DFT results

We ran PBEsol on r2SCAN+rVV10 geometries on a free-standing (001) film of 3 cation layers cut from polar orthorhombic (Pca21) HfO2 (polar axis c, bare) (remark: not checked against measurements) and found that its bulk energy of the parent phase with respect to monoclinic P21/c bulk is 60.0 meV per cation.